Simulation summary

Formula	Case	Theory	Remark	Result
adsorbed SiH$_2$Cl on the mixed Ru/Si-terminated (110) surface of CsCl-type RuSi with a precoverage of 7.2 Cl atoms per nm²	cell cross-section 0.97 nm^2	optB88-vdW//rev-vdW-DF2	the same calculation in rev-vdW-DF2 missed its lab check on clean surfaces	formation energy referenced to gas-phase SiH$_4$, HCl and H$_2$ -1.64 eV; shift in adsorption energy vs. the clean surface (positive if weaker) 0.49 eV
near-interface Mg_In in an a-HfO$_2$/a-In$_3$GaZn$_2$O$_8$ stack	1.1 Å into the amorphous In3GaZn2O8 from interface 2, at a site bonded to 6 O, Fermi level at the VBM of amorphous In3GaZn2O8, against hcp Mg and tetragonal In	r²SCAN	one site in one model; not checked against measurements	defect formation energy in charge state -1 -0.28 eV